Calculated properties

Task: estimate the DFT (r2SCAN) result for LuRe2 (P63/mmc).
Answer: elastic constant (C11) 340 GPa, elastic constant (C12) 182 GPa, elastic constant (C13) 162 GPa, elastic constant (C33) 358 GPa and elastic constant (C44) 55.6 GPa

Q: What does r²SCAN+rVV10 give for C8H20NiO8 (P-1)?
A: The elastic constant (C45) is 20.2 GPa, the elastic constant (C46) is 16.2 GPa and the elastic constant (C56) is 15.3 GPa.

Q: What does r²SCAN+rVV10 give for Ba2ZrOSe3 (Immm)?
A: The elastic constant (C44) is 25.9 GPa, the elastic constant (C55) is 9.3 GPa and the elastic constant (C66) is 42.6 GPa.

Q: What does r²SCAN+rVV10 give for Sn2SbTe (I41/amd)?
A: The elastic constant (C11) is 140 GPa, the elastic constant (C12) is 9.2 GPa, the elastic constant (C13) is 18.7 GPa, the elastic constant (C33) is 107 GPa, the elastic constant (C44) is 16.1 GPa and the elastic constant (C66) is 17.1 GPa.

Q: What does r²SCAN+U give for CuCoP2O7 (P1)?
A: The elastic constant (C45) is 0.8 GPa, the elastic constant (C46) is -0.8 GPa and the elastic constant (C56) is 2.9 GPa.

Task: estimate the DFT (r2SCAN) result for Sc4CoZn3 (P4/mmm).
Answer: elastic constant (C11) 134 GPa, elastic constant (C12) 58.9 GPa, elastic constant (C13) 65.0 GPa, elastic constant (C33) 125 GPa, elastic constant (C44) 73.1 GPa and elastic constant (C66) 69.0 GPa

Task: estimate the r²SCAN+rVV10 result for C13H13NO2S (P21).
Answer: elastic constant (C11) 15.5 GPa, elastic constant (C12) 10.8 GPa, elastic constant (C13) 7.9 GPa, elastic constant (C22) 14.0 GPa, elastic constant (C23) 9.3 GPa and elastic constant (C33) 30.0 GPa

Q: What does DFT (r2SCAN) give for Rb2Al2O(PO4)2 (P-1)?
A: The elastic constant (C44) is 16.3 GPa, the elastic constant (C55) is 18.9 GPa, the elastic constant (C66) is 20.4 GPa, the elastic constant (C14) is 0.1 GPa, the elastic constant (C15) is -0.4 GPa and the elastic constant (C16) is 1.4 GPa.

Q: What does DFT (r2SCAN) give for HfVO4F (C2/m)?
A: The elastic constant (C44) is 17.7 GPa, the elastic constant (C55) is 65.4 GPa, the elastic constant (C66) is 26.1 GPa, the elastic constant (C15) is 31.9 GPa, the elastic constant (C25) is 1.4 GPa and the elastic constant (C35) is 18.5 GPa.

Task: estimate the DFT (r2SCAN) result for Mn7GeN2 (P4/mmm).
Answer: elastic constant (C11) 229 GPa, elastic constant (C12) 59.7 GPa, elastic constant (C13) 46.3 GPa, elastic constant (C33) 216 GPa, elastic constant (C44) 51.9 GPa and elastic constant (C66) 58.0 GPa

Task: estimate the r²SCAN+rVV10 result for GaAl2Te3 (C2/m).
Answer: elastic constant (C11) 28.5 GPa, elastic constant (C12) 16.7 GPa, elastic constant (C13) 11.0 GPa, elastic constant (C22) 77.3 GPa, elastic constant (C23) 8.1 GPa and elastic constant (C33) 56.6 GPa

Task: estimate the DFT (r2SCAN) result for La4MgGa (Pm).
Answer: elastic constant (C46) 7.8 GPa

Task: estimate the DFT (r2SCAN) result for Y4Fe2Ga5 (P2/m).
Answer: elastic constant (C11) 119 GPa, elastic constant (C12) 53.7 GPa, elastic constant (C13) 52.6 GPa, elastic constant (C22) 96.5 GPa, elastic constant (C23) 61.5 GPa and elastic constant (C33) 99.4 GPa

Task: estimate the r²SCAN+rVV10 result for La4Bi2SbTe (P2/m).
Answer: elastic constant (C11) 96.6 GPa, elastic constant (C12) 29.0 GPa, elastic constant (C13) 43.3 GPa, elastic constant (C22) 97.1 GPa, elastic constant (C23) 43.5 GPa and elastic constant (C33) 81.8 GPa

Task: estimate the DFT (r2SCAN) result for Y4MgRuCu2 (R-3m).
Answer: elastic constant (C11) 106 GPa, elastic constant (C12) 60.3 GPa, elastic constant (C13) 44.1 GPa, elastic constant (C33) 119 GPa, elastic constant (C44) 25.4 GPa and elastic constant (C14) 2.1 GPa

Q: What does DFT (r2SCAN) give for beta-Li2TiO3 (C2/c)?
A: The elastic constant (C44) is 55.7 GPa, the elastic constant (C55) is 54.7 GPa, the elastic constant (C66) is 107 GPa, the elastic constant (C15) is -22.0 GPa, the elastic constant (C25) is 26.9 GPa and the elastic constant (C35) is 1.5 GPa.